First-principles data

formula, symmetry, case, functional, remark, result
VMo₅Al₂ intermetallic, #115, -, rev-vdW-DF2, doubtful: it includes the strain energy of another functional's geometry, formation energy per atom -0.22 eV/atom
lanthanum scandium tantalum oxide LaScTa₂O₈, #5, -1% biaxial strain parallel to (100), PBEsol, -, "strain energy per atom 2.361 meV atom⁻¹; average in-plane normal stress (+ tensile, − compressive) -3.148 GPa"